First-principles data

formula  system  theory  remark  reaction energy (electronic) [eV]  Gibbs reaction energy at 200 °C, all gases at 1 bar each [eV]  Gibbs reaction energy at 300 °C, all gases at 1 bar each [eV]  Gibbs reaction energy at 400 °C, all gases at 1 bar each [eV]
reaction Co(iPr-amd)2(g) + 12 O2(g) → Co(s) + 12 CO2(g) + 4 HCN(g) + 15 H2(g)  iPr-amd: N,N'-diisopropylacetamidinate  optB88-vdW//rev-vdW-DF2  this method missed its lab check, putting depositions too far uphill  -37.28  -51.33  -53.63  -55.97